DFT results

diamond cubic Si [Fd-3m], Al on Si's site next to Au on Si's site, net spin 1 μB at charge +1 and 2 μB at charge 0 by DFT (r2SCAN) (remark: the spin is unsure; the carrier changes its orbital on the way; depends on the cell's size; from an extrapolated curve; such barriers missed their lab check, and real ones can be far lower) -> electron capture barrier E_b (classical, CCD, initial charge state q = +1) 2.04 eV, ΔE_b for hole capture, q = 0 (classical, from potential energy curves along the configuration coordinate) 0.02 eV
monoclinic HfO₂ [#14], (La_Hf–Hᵢ) defect complex, net spin 1 μB at charge +1 and 0 μB at charge 0, in a metastable form at charge 0 by DFT (r2SCAN) (remark: one charge would lose its carrier to a band; the host also self-traps holes; from an extrapolated curve; such barriers missed their lab check, and real ones can be far lower) -> ΔE_b for hole capture, q = 0 (classical, from potential energy curves along the configuration coordinate) 0.26 eV, hole capture barrier from Marcus theory (initial charge state 0) 0.28 eV
β-Si₃N₄, (P_Si–Hᵢ) defect complex, net spin 0 μB at charge 0 and 1 μB at charge -1 by DD-r²SCAN (remark: it has rearranged away from the named sites; one charge is never the lowest (negative U); the carrier changes its orbital on the way; from an extrapolated curve; such barriers missed their lab check, and real ones can be far lower) -> electron capture barrier E_b (classical, CCD, initial charge state q = 0) 0.00 eV
wurtzite GaN [P63mc], Pd on Ga's site, net spin 2 μB at charge -1 and 1 μB at charge -2 by DFT (r2SCAN) (remark: one charge would lose its carrier to a band; the carrier changes its orbital on the way; from an extrapolated curve; such barriers missed their lab check, and real ones can be far lower) -> ΔE_b for hole capture, q = -2 (classical, from potential energy curves along the configuration coordinate) 1.86 eV